First-principles data

Formula; Symmetry; System; Functional; Result
Au1 Fe1 Sb4; P2/m; -3% biaxial strain parallel to (001); WC; "D(E) averaged from about 0.2 eV below to about 0.2 eV above E_F 0.461 states/eV per atom; strain energy 24.92 meV/atom; average in-plane stress (tensile positive) -6.167 GPa"
Cr1 Pd6 Pt1; P4/mmm; -; LDA; "D(E) averaged from about 0.2 eV below to about 0.2 eV above E_F 1.481 states/eV per atom; spin polarisation near the Fermi level 39.03 %; maximum local spin moment 2.592 Bohr magnetons"
Na2NiH4; I4/mmm; -; LDA; D(E) averaged from about 0.2 eV below to about 0.2 eV above E_F 0.143 states/eV per atom
V2RhPd; P4/mmm; -; PBEsol; "D(E) averaged from about 0.2 eV below to about 0.2 eV above E_F 0.971 states/eV per atom; average Fermi velocity 3.701 10⁵ m/s; G_Hill 109.5 GPa; Hill Young's modulus E_H 284.8 GPa; elastic stiffness coefficient c11 461.8 GPa; elastic stiffness coefficient c12 92.16 GPa"
C1 Ir2; Pnnm; using the Co2C cell parameters; v2-sregTM; D(E) averaged from about 0.2 eV below to about 0.2 eV above E_F 0.302 states/eV per atom
Rh3Ga; Fm-3m; -; r2SCAN; "D(E) averaged from about 0.2 eV below to about 0.2 eV above E_F 0.822 states/eV per atom; average Fermi velocity 1.860 10⁵ m/s; spin polarisation near the Fermi level -36.78 %; maximum local spin moment 0.850 Bohr magnetons"
Cu1 Mo1 Ni2; I4/mmm; -; r2SCAN; "D(E) averaged from about 0.2 eV below to about 0.2 eV above E_F 1.122 states/eV per atom; average Fermi velocity 1.964 10⁵ m/s"
C2 Hf3 Mo2 N3; R3m; -; PBEsol; D(E) averaged from about 0.2 eV below to about 0.2 eV above E_F 0.441 states/eV per atom
In1 La4 Pb1 Rh4; C2/m; -; WC; D(E) averaged from about 0.2 eV below to about 0.2 eV above E_F 0.736 states/eV per atom
LaIr2Zn2; I4/mmm; +3.6% shear strain between [100] and [001]; PBEsol+SOC; D(E) averaged from about 0.2 eV below to about 0.2 eV above E_F 0.505 states/eV per atom
MoTlO4; Cmmm; -; PBEsol+SOC; "D(E) averaged from about 0.2 eV below to about 0.2 eV above E_F 0.165 states/eV per atom; maximum local spin moment 0.769 Bohr magnetons; maximum absolute m_orb over all atomic sites 0.030 Bohr magnetons"
Ni2 Si1 V1; P21/m; -; MS2; D(E) averaged from about 0.2 eV below to about 0.2 eV above E_F 0.625 states/eV per atom